First-principles data

## NbTe3I in C2/c
HSE06 hybrid DFT results
calculated least direct gap: 1.02 eV

## LuS2 in Pnma
vdW-DF3-opt2 results
net moment: 0.0 μB per atom

## CdTiN2(210) in Pna21
r2SCAN meta-GGA results
surface energy: 1.6 J/m²

## AgSi2As3 in Imm2
r2SCAN meta-GGA results
energy of formation: 0.0 eV per atom

## Nb2MoGe2 in P4/mbm
isotropic Eliashberg theory in r2SCAN results
superconducting temperature by isotropic Eliashberg theory in r2SCAN: 5.1 K

## Al2B5 in C2/m
r2SCAN meta-GGA results
shear modulus: 123 GPa
Young's modulus: 303 GPa

## LiNb3O8 in P21/c
r2SCAN, averaged at 300 K, over all directions results
mean hole mass: 4.91 mₑ

## Ge2SeS in Pmc21, temperature: 600, bands: hse06, carriers: holes, doping: 19
AMSET without the carriers' screening of phonons (r2SCAN's bands fitted to HSE06's, with spin-orbit coupling) results
Seebeck coefficient with 10¹⁹ holes per cm³ at 600 K by AMSET: 426 μV/K
peak power factor with holes at 600 K by AMSET: 14.0 μW/(cm K²)
peak power factor with holes at 600 K by AMSET along the best axis: 21.5 μW/(cm K²)
ratio of the best axis's peak power factor with holes at 600 K by AMSET to the worst axis's at that doping: 3.0
peak figure of merit with holes at 600 K for an assumed lattice: 0.50

## CaBi3Ge3Sb5O24 in P3, temperature: 300
HSE06 hybrid DFT results
lattice thermal conductivity in its best direction at 300 K by the Boltzmann equation in HSE06: 5.22 W/(m K)
mean lattice thermal conductivity with one isotope of each element at 300 K by the Boltzmann equation in HSE06: 4.24 W/(m K)
share of the heat-carrying phonons' scattering that is by four-phonon collisions at 300 K by the Boltzmann equation in HSE06: 6.7 %
free path beyond which half of the heat is carried at 300 K by the Boltzmann equation in HSE06: 24.5 nm
lattice thermal conductivity along a at 300 K by the Boltzmann equation in HSE06: 5.22 W/(m K)
lattice thermal conductivity along b at 300 K by the Boltzmann equation in HSE06: 5.22 W/(m K)

## CsCuO2F4 in C2/m
HSE06 hybrid DFT results
calculated least direct gap: 2.83 eV

## LiTi6C5O2 in R-3m
r2SCAN meta-GGA results
density: 4.64 g/cm³
energy above competing phases: 1 meV/atom
cohesive energy: 6.79 eV/atom
states at Fermi level: 0.17 per eV per atom

## ZnGa2HfN4 in I-42m, temperature: 300
r2SCAN meta-GGA results
lattice thermal conductivity in its best direction at 300 K by the Boltzmann equation in r2SCAN: 46.37 W/(m K)
mean lattice thermal conductivity with one isotope of each element at 300 K by the Boltzmann equation in r2SCAN: 49.06 W/(m K)
share of the heat-carrying phonons' scattering that is by four-phonon collisions at 300 K by the Boltzmann equation in r2SCAN: 3.8 %
free path beyond which half of the heat is carried at 300 K by the Boltzmann equation in r2SCAN: 140.2 nm
lattice thermal conductivity along a at 300 K by the Boltzmann equation in r2SCAN: 46.37 W/(m K)
lattice thermal conductivity along b at 300 K by the Boltzmann equation in r2SCAN: 46.37 W/(m K)

## BaTaNbO6 in P63
r2SCANh results
calculated least direct gap: 5.29 eV
calculated band gap with spin-orbit coupling: 5.23 eV
density: 6.02 g/cm³
energy above competing phases: 13 meV/atom

## Mg4P6N12Te in P63mc
r2SCAN meta-GGA results
net moment: 0.0 μB per atom

## La3AlTiTe7 in P63
an independent-particle absorption spectrum (r2SCAN, shifted to HSE06's gap) results
calculated height of the onset of absorption above the band gap: 0.02 eV
birefringence at 589 nm: 0.442
refractive index at 589 nm: 3.19

## Zn2GaO2N in R3m, temperature: 300
r2SCAN meta-GGA results
lattice thermal conductivity in its best direction at 300 K by the Boltzmann equation in r2SCAN: 48.15 W/(m K)
mean lattice thermal conductivity with one isotope of each element at 300 K by the Boltzmann equation in r2SCAN: 47.26 W/(m K)
share of the heat-carrying phonons' scattering that is by four-phonon collisions at 300 K by the Boltzmann equation in r2SCAN: 8.9 %
free path beyond which half of the heat is carried at 300 K by the Boltzmann equation in r2SCAN: 165.8 nm
lattice thermal conductivity along a at 300 K by the Boltzmann equation in r2SCAN: 48.15 W/(m K)
lattice thermal conductivity along b at 300 K by the Boltzmann equation in r2SCAN: 48.15 W/(m K)

## beta-Hg(IO3)2
r2SCAN+rVV10 results
shear modulus: 19 GPa
Young's modulus: 50 GPa

## MgB2C in Amm2, (110) surface
r2SCAN meta-GGA results
surface energy: 1.6 J/m²

## B2O3(321) in I213
r2SCAN meta-GGA results
surface energy: 0.2 J/m²
lab value: B2O3 (phase not stated): mean surface energy = 0.096 J/m² (solid)

## Nb4CN2 in P2/m
r2SCAN meta-GGA results
energy of formation: -0.9 eV per atom

## AlCrO3 in R3c, temperature: 600, mass of: Al, mass: 52.0
Boltzmann equation in r2SCAN+U, with Al's mass set to 52 results
remark: without scattering by spins
lattice thermal conductivity along b at 600 K by the Boltzmann equation in r2SCAN+U, with one element's mass changed: 12.36 W/(m K)
lattice thermal conductivity along c at 600 K by the Boltzmann equation in r2SCAN+U, with one element's mass changed: 13.54 W/(m K)

## ThGe4S6 in P-1
HSE06, on the structure from r2SCAN+rVV10, of the electrons alone, at long wavelengths results
birefringence in HSE06: 0.351
refractive index in HSE06: 2.789

## ScHf3B8(11-21) in P6/mmm
r2SCAN meta-GGA results
surface energy: 3.2 J/m²

## NbSbF10(010) in P-1
r2SCAN+rVV10 results
surface energy: 0.1 J/m²